DFT results

Calculations on H2O2 adsorbed on the clean Pd(111) surface (molecular adsorbate, areal density 0.95 nm⁻²) with r2SCAN+rVV10 (remark: at best metastable, as a reacted form is lower in r2SCAN+rVV10) yield a length of the shortest adsorbate-to-surface O-Pd bond of 2.29 Å, a largest change in d(O–H) from the free to the adsorbed molecule of 0.019 Å and a largest-magnitude change in O-O bond length on adsorption (signed) of 0.008 Å.